Simulation summary

According to r2SCAN+rVV10, a bilayer of PtSSe (Se-Pt-S from the bottom) on H-MoTe2 with its upper layer shifted 5/6 of the cell's long diagonal from AbA AcB stacking (sites lettered from the bottom, anions upper-case, strained to a shared lattice, AbA BaC at 1/3) (remark: not checked against measurements) has a stacking energy relative to AbA BaC of 58.22 meV per unit cell, a perpendicular distance between facing atomic planes of neighbouring layers of 3.776 angstrom and a potential step ΔV (upper minus lower vacuum) of -811.0 mV.